First-principles data

- methylated amorphous SiO2 (a model of SiOCH), with 2.8 Si-CH3 and 1.4 OH per nm², reaction O-[C4H12NSi]* + RuCp2 → O-Ru(C5H5)* + [C4H12NSi]C5H5 (RuCp2 = bis(cyclopentadienyl)ruthenium) at a full inhibitor layer of bis(dimethylamino)dimethylsilane (bound by SiMe2(NMe2)2 + H* → SiC4H12N* + C2H7N; 0.7 per nm²), 1.45 nm² cell, gas at 10 Pa: transition-state theory on ωB97M-V//r2SCAN+rVV10 (remark: not checked against measurements; a higher saddle may lie on the way; one patch of a glass that a learned potential made; the slab may have a lower form; with estimated vibrations) lg(r_net / s⁻¹) per site, competing pathways excluded, T = 150 °C -38.2, lg(r_net / s⁻¹) per site, competing pathways excluded, T = 250 °C -30.5, lg(r_net / s⁻¹) per site, competing pathways excluded, T = 350 °C -25.6
- a-Si3N4 surface bearing 4.3 NH2 groups and 4.3 NH groups per nm², reaction N-H* + HfCl4 → N-HfCl3* + HCl at a full inhibitor layer of 1,2-ethanedithiol (bound by ethanedithiol + NH2* → C2H5S2* + NH3; 3.4 per nm²), lateral cell area 1.16 nm², under 10 Pa of gas: transition-state theory on ωB97M-V//r2SCAN+rVV10 (remark: not checked against measurements; from a constrained structure, not a true saddle; its edge-sharing tetrahedra may be unusually reactive; one patch of a glass that a learned potential made; the reference layer relaxed to a lower form; the slab has a lower form; with estimated vibrations) lg(r_net / s⁻¹) per site, competing pathways excluded, T = 150 °C -12.1, lg(r_net / s⁻¹) per site, competing pathways excluded, T = 250 °C -9.1, lg(r_net / s⁻¹) per site, competing pathways excluded, T = 350 °C -7.9